Computed values

Calculations on substitutional magnesium on an tantalum site in a-Ta₄₀W₃₅Si₂₅ (unweighted average over sites) with r2SCAN (remark: not checked against measurements; a learned potential made the glass; only 2 sites gave a value) yield an energy of substitution with Mg and Ta chemical potentials taken from the bulk elements of 1.20 eV. Calculations on one Se atom on free-standing pristine monolayer 1H-MoS2 with transition-state theory on rev-vdW-DF2 on r²SCAN+rVV10 geometries (remark: not checked against measurements; bonds of the sheet break open; the guest pulls one of the sheet's atoms from its place; the atom probably desorbs more easily than it passes; rough, by a factor of ten or more; no tunnelling) yield a log10 of the rate constant in s⁻¹ for crossing the barrier through the sheet from the landing site at 25 °C of -100.4 and a log10 of the rate constant in s⁻¹ for crossing the barrier through the sheet from the landing site at 400 °C of -38.1. Calculations on gaseous Sn(OMe)3 (name: trimethoxotin) with binary-encounter-Bethe (BEB) theory on Hartree-Fock orbitals with an ωB97M-V threshold (remark: this method missed its lab check) yield a maximum total electron-impact ionization cross section of 16.1 Å². Calculations on CH₂CH₂OH adsorbate on Ru(0001) with a preadsorbed chd density of 1.9 nm⁻² (1.59 nm² cell, chd: 1,3-cyclohexadiene) with rev-vdW-DF2 yield an oxygen–hydrogen bond length in the adsorbate of 0.99 Å.